Simulation summary

LDA (VWN) predicts that NbV2Ru6Zn3 [Immm] (remark: doubtful: it includes the strain energy of another functional's geometry) has a mixing energy relative to NbRu2Zn and VRu2Zn in the Fm-3m structure of 5.054 meV per atom.
r²SCAN gives the (1 0 1) face of tristrontium aluminate [#139] (3.7 Å thick) a valence band maximum below the vacuum level of 5.0 eV.
WC predicts that Ru(W) in D019 WIr3 [#194] (site fraction 1/6) has a D(E) averaged from about 0.4 eV below to about 0.4 eV above E_F of 0.710 states/eV per atom.
SevenNet-0+D3(BJ) (machine-learned potential) predicts that V(F)^{0} (site 6 of 6) in Ag3SbF12 [#2] (32-atom supercell, referenced to the pure elements) has an E_form of 2.7 eV.
r2SCAN0 predicts that V(Br)^{0} (site 2 of 2) in scandium nickel bromide Sc7NiBr12 [#148] (cell size N_atoms = 40) (remark: doubtful) has a computed largest E_g near the Fermi energy of 2.065 eV and a computed energy separation between the highest filled and lowest empty states of 2.065 eV.
WC predicts that intermetallic Ti3TaSn2 [#164] has a D(E) averaged from about 0.4 eV below to about 0.4 eV above E_F of 0.840 states/eV per atom.
HSE06 gives In(Co) in cobalt silicide Co3Si [#194] (site fraction 1/18) (remark: doubtful: it includes the strain energy of another functional's geometry) a substitution energy of 1.3 eV.
PET-OMat-S (machine-learned potential) gives the (010) surface of TaNbAu2 [Cmm2] (4.2 Å film) a surface energy σ of 1.5 J/m^2.
r²SCAN gives the (0 1 0) face of Cd3S2Te [#44] (12.8 Å thick) a conduction band minimum below the vacuum level of 4.2 eV.
r²SCAN gives Pt(Pd) in full-Heusler TiPd2Sn (site fraction 1/16) a substitution energy of -0.3 eV.
PBEsol predicts that the (1 1 0) face of intermetallic Ti4FeZn [#123] (8.3 Å thick) has a net magnetic moment μ of 0.1 μB/atom.
HSE06 predicts that ordered Cs2PbCl2I0.5Br1.5 [#38] has a computed bandgap of 3.3 eV.
LDA predicts that P(Zn) in zinc telluride (site fraction 1/16) has a total spin magnetic moment of the cell of 0.926 μB and a maximum local spin moment of 0.484 μB.
r²SCAN predicts that a neutral Ti-on-Co antisite (next to 8 Co, 3 Nb and 1 Ti) in TiTaNb2Co12 [R3m] (48-atom cell) has an average outward relaxation of the first-neighbor shell around the defect of 0.055 Å and a greatest distance moved by any host atom of 0.185 Å.
HSE06 gives Se(S) in a sheet of zirconium disulfide (5.56% Se-doped) a valence band maximum below the vacuum level of 7.0 eV.
HSE06 gives As(Ti) in tetragonal lead titanate [#99] (site fraction 1/8) (remark: doubtful) a computed largest E_g near the Fermi energy of 1.445 eV.